DFT results

* monoclinic HfO2 (space group P21/c), interstitial Li, charge +1, atom: Li with 5 O at 1.81 to 2.17 Å and 3 Hf at 2.42 to 2.83 Å, part of the defect: HSE06 ΔSCF on r2SCAN geometries (remark: such values missed their lab check, which had only other elements) core-level Li 1s binding-energy shift (relative to Li on Hf's site at charge -3) 1.19 eV
* wurtzite zinc oxide (space group P63mc), lithium in an interstitial position, charge +1, atom: Li with 3 O at 1.92 Å and 6 Zn at 2.40 to 2.48 Å, part of the defect: PBEsol ΔSCF on r2SCAN geometries (remark: such values missed their lab check, which had only other elements) core-level Li 1s binding-energy shift (relative to Li on Zn's site at charge -1) 2.38 eV
* zinc-blende gallium arsenide (space group F-43m), lithium in an interstitial position, charge +1, atom: Li with 4 As at 2.50 Å and 6 Ga at 2.89 Å, part of the defect: r2SCAN ΔSCF (remark: such values missed their lab check, which had only other elements; one k-point can split like atoms by about 0.3 eV) core-level Li 1s binding-energy shift (relative to Li on Ga's site at charge -2) 3.06 eV, initial-state part of the Li 1s shift (relative to Li on Ga's site at charge -2) 2.94 eV, final-state (screening) part of the Li 1s shift (relative to Li on Ga's site at charge -2) 0.12 eV
* low quartz (silica), lithium in an interstitial position complexed with tin incorporated on the silicon sublattice, charge +1, atom: Li with 4 O at 1.96 to 1.97 Å and 1 Si at 2.57 Å, part of the defect: PBEsol ΔSCF on r2SCAN geometries (remark: such values missed their lab check, which had only other elements) core-level Li 1s binding-energy shift (relative to interstitial Li at charge +1) -0.37 eV
* IGZO (InGaZnO4) (space group P2/m), hydrogen in an interstitial position complexed with lithium incorporated on the zinc sublattice, Ga and Zn ordered in rows, charge 0, atom: Li with 1 H at 1.82 Å and 5 O at 1.89 to 2.19 Å, part of the defect: r2SCAN ΔSCF (remark: such values missed their lab check, which had only other elements) core-level Li 1s binding-energy shift (relative to Li on Zn's site at charge -1) 0.77 eV, initial-state part of the Li 1s shift (relative to Li on Zn's site at charge -1) 0.83 eV, final-state (screening) part of the Li 1s shift (relative to Li on Zn's site at charge -1) -0.06 eV